{"compound": "bare Co(0001) surface", "system": "surface Co atom (bonded to 9 Co, and to C of the adsorbate; 0.2 Å above the adsorbate-free surface's top heavy atom; one of 2 alike) beside reacted W(CO)6 (split into C5O5W (on Co) and CO (on Co)), coverage 1.19 per nm²", "method": "r2SCAN on r2SCAN+rVV10 geometries", "remark": "other products may be lower", "Q_Bader of Co (ground state) [e]": 0.12, "Co Bader charge (core-hole state, incl. hole charge) [e]": 0.01, "local spin moment m_s(Co) in the ground state [μ_B]": 1.61, "local spin magnetic moment on Co in the core-hole state [μ_B]": 0.32, "max–min spread in initial-state Co 2p3/2 chemical shifts among like atoms [eV]": 0.19}
{"compound": "gaseous NHBr⁻", "system": "triplet, in loosely held pieces, anion of: bromohydridonitrogen", "method": "r2SCAN-D4//ωB97X-D3(BJ)", "E(singlet) − E(triplet) [eV]": 0.24}
{"compound": "OH-terminated α-cristobalite SiO2(101) with 4.9 single Si-OH groups per nm²", "system": "band of the bend of OH bonded to Si (mixed with the Si-O stretch of OH bonded to Si; the lower in wavenumber of 2 such; 3 modes per cell) at the reacting site before the step O-H* + Si(nPr)Cl3 → O-Si(nPr)Cl2* + HCl, 1.6 nm² cell", "method": "r2SCAN+rVV10", "participation of the named motion in the band [%]": 64}
{"compound": "gaseous SiMe2(OH)", "system": "name: hydroxodimethylsilicon", "method": "ωB97M-V//ωB97X-D3(BJ)", "remark": "not checked against measurements", "IE_v [eV]": 7.22, "first adiabatic ionization energy [eV]": 6.02, "electron affinity (vertical) [eV]": 0.35, "EA (adiabatic) [eV]": 1.00, "first VDE of the corresponding monoanion [eV]": 1.55}
{"compound": "clean copper (111) versus OH-terminated amorphous Al2O3 (7.2 OH/nm²)", "system": "initial uptake of (cyclopentadienyl)trimethoxohafnium with no inhibitor, precursor at 10 Pa", "method": "transition-state theory on optB88-vdW//r2SCAN+rVV10 (no better than guessing on published processes)", "remark": "r2SCAN+rVV10 missed its lab check on sticking probabilities; first steps on ideal surfaces, not a film's selectivity; one patch of a glass that a learned potential made; the limits are for a further step that takes 1 s or no time; the slab has a lower form; this approach missed its lab check on selectivity", "lower limit of the common logarithm of the Cu(111)-to-Al2O3 uptake-rate ratio at 150 °C": -6.0, "lower limit of the common logarithm of the Cu(111)-to-Al2O3 uptake-rate ratio at 250 °C": -8.6, "lower limit of the common logarithm of the Cu(111)-to-Al2O3 uptake-rate ratio at 350 °C": -10.5, "upper limit of log10 of the uptake rate on Cu(111) over that on Al2O3 at 150 °C": -4.4, "upper limit of log10 of the uptake rate on Cu(111) over that on Al2O3 at 250 °C": -5.1, "upper limit of log10 of the uptake rate on Cu(111) over that on Al2O3 at 350 °C": -5.5}
{"compound": "SiF2 adsorbed on Ru(0001)", "method": "r2SCAN+rVV10//rev-vdW-DF2", "remark": "the same calculation in rev-vdW-DF2 missed its lab check", "adsorption energy E_ads (negative = bound) [eV]": -3.30, "formation energy (gas-phase references: HF, SiH4, H2) [eV]": -4.16}
{"compound": "the reaction Ni(CH3CH(CH2)CH3)(tmeda)Cl* + H* → Ni(tmeda)Cl* + CH3CH(CH3)CH3* on Al/Ni-terminated NiAl(110)", "system": "tmeda: tetramethylethylenediamine", "method": "rev-vdW-DF2", "remark": "further bonds break past the saddle", "Ni–C distance in the transition state, breaking bond [Å]": 2.03, "length of the forming C-H bond in the transition state [Å]": 1.73, "ν_imag of the transition state (magnitude, slab frozen) [cm⁻¹]": 571, "total net Bader charge of the adsorbed species in the TS geometry [e]": -0.35, "ΔZPE‡ (forward) [eV]": -0.04}
{"compound": "elementary step CH3NH* + * → CH2NH* + H* on Ni(111)", "method": "rev-vdW-DF2", "remark": "this method missed its lab check", "activation energy (E_a) relative to the adsorbed reactant state [eV]": 0.69}
{"compound": "SiH2F2_ads → SiH2F_ads + F_ads on silicon-terminated NiSi2(111)", "method": "optB88-vdW//rev-vdW-DF2", "remark": "the same calculation in rev-vdW-DF2 missed its lab check", "activation energy (E_a) relative to the adsorbed reactant state [eV]": 0.96, "apparent activation barrier, referenced to the gas-phase reactant [eV]": 0.68}
{"compound": "phosphosilicate glass with one P to eight Si (modelled as Si32P4O74)", "system": "one H2O molecule, at one cell's bottleneck, in a ring of 6 Si, 1 P and 7 O atoms, centred 2.32 Å from the nearest atom of the undisturbed glass, closest contact H to O 2.05 Å", "method": "transition-state theory on r2SCAN+rVV10", "remark": "not checked against measurements; the glass is a bond-switching model; may hold only below about 10^4 Pa; one of the path's saddles is unconfirmed, so the barrier may be too low; uncertain by an order of magnitude or more; a real film may be far more permeable", "log₁₀[P/(mol m⁻¹ s⁻¹ Pa⁻¹)] (that cell, dilute gas, 25 °C)": -16.2}
{"compound": "InGaZnO4 (R3m) with Ta on 11.1% of the Ga sites (1.4×10²¹ cm⁻³)", "system": "crystal with Ga and Zn in separate layers, periodic array of neutral dopants, at the undoped r2SCAN lattice, no spin-orbit coupling", "method": "LAK on r2SCAN geometries", "remark": "the same calculation in HSE06 missed its lab check", "calculated Δ(E_C − E_V) of the pristine host with the same density n of jellium-compensated electrons [eV]": 0.033, "blue shift of the absorption edge of the undoped host at the same electron concentration in jellium [eV]": 1.894, "m*_e,opt of the undoped host at matched carrier density with jellium compensation [m0]": 0.623, "unscreened ω_p of the jellium-compensated pristine host at equal electron concentration [eV]": 2.46}
{"compound": "H3PO4 attack on a Ge(OH)3-OGeH3 cluster representing GeO2 with Ge–O bond rupture in aqueous medium", "system": "3 further explicit waters, etchant at 1 mol/L, associative path", "method": "ωB97M-V/C-PCM//B3LYP-D4", "remark": "this method missed its lab check; the change with temperature is unreliable", "per-bond log10 TST rate (rate in s⁻¹) for 1 M etchant at T = 80 °C": 6.6, "per-bond log10 TST rate (rate in s⁻¹) for 1 M etchant at T = 160 °C": 5.5}
{"compound": "coherently strained W on V(110)", "method": "rev-vdW-DF2", "remark": "the same calculation in r2SCAN+rVV10 missed its lab check on wetting", "ΔE_f (ML 1) per atom vs. unstrained bulk metal, negative for wetting [eV]": 0.20, "layer 2 addition energy per atom, relative to the equilibrium bulk metal [eV]": 0.34, "layer 3 addition energy per atom, relative to the equilibrium bulk metal [eV]": 0.28, "formation energy of the first monolayer per unit area, from the bulk metal and the bare substrate [J/m²]": 0.50, "per-atom atomization energy of the first adsorbed monolayer, to free atoms and the bare substrate [eV]": 8.54, "first-monolayer subsurface energy relative to the surface overlayer, per atom (negative if burial is favoured) [eV]": -0.06}
{"compound": "TiHI3 adsorbate on Al3Ti(110), Al-terminated", "method": "optB88-vdW//rev-vdW-DF2", "remark": "the same calculation in rev-vdW-DF2 missed its lab check", "E_form (ref. Ti(s), HI(g), H2(g)) [eV]": -6.04}
{"compound": "gas-phase reaction BF3(OMe2) → BF3 + Me2O", "method": "a collision-limit estimate on ωB97M-V//PBE0-D3(BJ)", "remark": "not checked against measurements", "log10 of the upper limit to the high-pressure-limit rate constant (s⁻¹) at 200 °C": 11.3, "log10 of the upper limit to the high-pressure-limit rate constant (s⁻¹) at 300 °C": 12.4}
{"compound": "a-In–Ga–Zn–O with cation ratio In:Ga:Zn = 1:1:2", "system": "Ga atom (bonded to 5 O; 3.01 Å from the defect) at interstitial H (charge -1; as H on metal; nearest metals Zn at 1.8 Å, In at 1.9 Å, Zn at 2.9 Å, Ga at 3.0 Å and Zn at 3.2 Å)", "method": "HSE06 on r2SCAN geometries", "remark": "such values missed their lab check; a learned potential made the glass; usually not the lowest form at this charge", "C_Q(⁷¹Ga) [MHz]": 25.2}